Simulation summary

chalcopyrite CuInTe2, biaxially strained by +1.5% in the (100) plane
functional: SevenNet-l3i5 (machine-learned potential)
strain energy per atom: 1.998 meV/atom
average in-plane stress (σ_xx + σ_yy)/2 (tensile > 0): 0.677 GPa

corundum-type Ga2O3, +1% (0001) biaxial strain, out-of-plane dimension fixed
functional: PET-OMAD-S (machine-learned potential)
strain energy per atom: 3.191 meV/atom
average in-plane stress (σ_xx + σ_yy)/2 (tensile > 0): 5.146 GPa

rhombohedral HfTi4C2N3 [R3m], biaxially strained by -1% in the (0001) plane
functional: PET-OMat-S (machine-learned potential)
strain energy per atom: 3.355 meV/atom
average in-plane stress (σ_xx + σ_yy)/2 (tensile > 0): -5.266 GPa

monoclinic Cd3Hg3S4Se2 [Cm], uniaxial [100] strain of -0.8%
functional: PBEsol
strain energy per atom: 0.241 meV/atom
axial stress under uniaxial loading (tensile positive): -0.358 GPa

CdZnS2 [P-4m2], -1.5% biaxial strain in the (001) plane
functional: PBE
strain energy per atom: 2.371 meV/atom
average in-plane stress (σ_xx + σ_yy)/2 (tensile > 0): -1.012 GPa

rhombohedral HfTi6C2N5 [R3m], biaxially strained by -1.2% in the (0001) plane
functional: MACE-MPA-0 (machine-learned potential)
strain energy per atom: 4.670 meV/atom
average in-plane stress (σ_xx + σ_yy)/2 (tensile > 0): -6.245 GPa

Li2TaNbO6 [C2], -4.5% biaxial strain in the (001) plane, other dimensions held
functional: PBE
strain energy per atom: 46.54 meV/atom
average in-plane stress (σ_xx + σ_yy)/2 (tensile > 0): -13.96 GPa

FeCoMn2 [F-43m], -2% biaxial strain in the (111) plane
functional: MEAM (force field)
strain energy per atom: 10.36 meV/atom
average in-plane stress (σ_xx + σ_yy)/2 (tensile > 0): -7.240 GPa

hexagonal H4NF [P63mc], +1% (0001) biaxial strain, out-of-plane dimension fixed
functional: LDA
strain energy per atom: 0.469 meV/atom
average in-plane stress (σ_xx + σ_yy)/2 (tensile > 0): 0.800 GPa

Ga8Se5S3 [P3m1], +0.5% biaxial strain in the (0001) plane
functional: r2SCAN+D3(BJ)
strain energy per atom: 0.489 meV/atom
average in-plane stress (σ_xx + σ_yy)/2 (tensile > 0): 0.659 GPa

cubic Be4TiV [F-43m], biaxially strained by +2.4% in the (110) plane
functional: CHGNet 0.3.0 (machine-learned potential)
strain energy per atom: 8.826 meV/atom
average in-plane stress (σ_xx + σ_yy)/2 (tensile > 0): 5.714 GPa

orthorhombic ordered Sn0.2Ge0.1Si0.7 [Imm2], shear strain of +1.5% between the [001] and [100] directions
functional: PET-MAD-S 1.6 (machine-learned potential)
strain energy per atom: 0.785 meV/atom
shear stress: 0.754 GPa